Calculated properties

r2SCAN meta-GGA run on Tl₈Bi intermetallic in I4/mmm, no. 139 finished: Drude plasma frequency = 5.38 eV, root mean square (RMS) electron velocity on the Fermi surface = 8.99 ×10⁵ m/s, ρ_0λ product = 16.0 ×10⁻¹⁶ Ω m², minimum plasma frequency = 5.25 eV, ω_p,max = 5.63 eV, ρ × λ (best axis) = 13.8 ×10⁻¹⁶ Ω m²
r2SCAN meta-GGA run on BiZnF₅ (bismuth zinc fluoride) in C2/c, no. 15 finished: V/N = 16.3 A^3/atom